LaPd4Sb (space group Cmmm, #65); r2SCAN; absolute value of the nuclear quadrupole coupling constant of antimony: 70.0 MHz; highest pure quadrupole resonance frequency of antimony: 19.6 MHz
Al3CaPd (space group I4mm, #107); r2SCAN; absolute value of the nuclear quadrupole coupling constant of palladium: 21.2 MHz; highest pure quadrupole resonance frequency of palladium: 6.35 MHz
GaRh2Y2 (space group Immm, #71); r2SCAN; absolute value of the nuclear quadrupole coupling constant of gallium: 45.5 MHz; highest pure quadrupole resonance frequency of gallium: 24.1 MHz
LaY3Co (space group C2/m); r2SCAN; absolute value of the nuclear quadrupole coupling constant of cobalt: 125 MHz; highest pure quadrupole resonance frequency of cobalt: 24.9 MHz
scandium monoxide (space group P63/m, #176); r2SCAN; absolute value of the nuclear quadrupole coupling constant of oxygen: 0.776 MHz; highest pure quadrupole resonance frequency of oxygen: 0.229 MHz
IrMnZn2 (space group I4/mmm, #139); r2SCAN; absolute value of the nuclear quadrupole coupling constant of zinc: 12.0 MHz; highest pure quadrupole resonance frequency of zinc: 3.61 MHz
BaH6Ni (space group R-3m, #166); r2SCAN; absolute value of the nuclear quadrupole coupling constant of nickel: 6.81 MHz; highest pure quadrupole resonance frequency of nickel: 3.41 MHz; hydrogen electric field gradient (V_zz): 1.19 ×10²¹ V/m²; EFG asymmetry parameter η at the H site: 0.17; absolute value of the nuclear quadrupole coupling constant of hydrogen: 0.082 MHz; highest pure quadrupole resonance frequency of hydrogen: 0.065 MHz
AsCuSe2 (space group Pna21, #33); r2SCAN; absolute value of the nuclear quadrupole coupling constant of arsenic: 101 MHz; highest pure quadrupole resonance frequency of arsenic: 53.0 MHz
NaNbRb2S4 (space group P-1, #2); r²SCAN+rVV10; absolute value of the nuclear quadrupole coupling constant of niobium: 18.9 MHz; highest pure quadrupole resonance frequency of niobium: 3.03 MHz
wolframite-type magnesium molybdate; r2SCAN; absolute value of the nuclear quadrupole coupling constant of molybdenum: 5.47 MHz; highest pure quadrupole resonance frequency of molybdenum: 1.45 MHz
Zr2AuAl2 (space group P4/mbm); r2SCAN; absolute value of the nuclear quadrupole coupling constant of aluminum: 5.51 MHz; highest pure quadrupole resonance frequency of aluminum: 1.65 MHz
Ba3CuPd (space group P21/m, #11); r2SCAN; absolute value of the nuclear quadrupole coupling constant of copper: 23.3 MHz; highest pure quadrupole resonance frequency of copper: 13.0 MHz